DFT results

When the gas-phase dissociative electron attachment e⁻ + V(NEtMe)2 → V(NEtMe)⁻ + NEtMe is calculated with r2SCAN-D4//ωB97X-D3(BJ) (remark: not checked against measurements), the thermochemical threshold E$_{th}$(0 K) is 2.66 eV.
When the gas-phase dissociative ionization e⁻ + 1,3-C4H6 → CH2CHCHCH + H⁺ + 2 e⁻ (parent molecule: 1,3-butadiene) is calculated with B2GP-PLYP-D3(BJ)//ωB97X-D3(BJ) (remark: this method's mean absolute error is over its lab check's limit), the thermochemical threshold E$_{th}$(0 K) is 18.31 eV.